Within r2SCAN meta-GGA, Eu2SbH (P4/nmm, tetragonal) is found to have a calculated band gap with spin-orbit coupling of 0.00 eV.
Within r2SCAN meta-GGA, Na2Ge2S5 (Cmcm, orthorhombic) is found to have a mean electron mass of 1.00 electron masses.
Within r2SCAN meta-GGA, LiNp2VO8 (Cmmm, orthorhombic) is found to have an energy of formation of -2.84 eV per atom.
Zr5PtZn4 (P4/mmm, tetragonal) was studied in r2SCAN meta-GGA, where its calculated band gap equals 0.00 eV.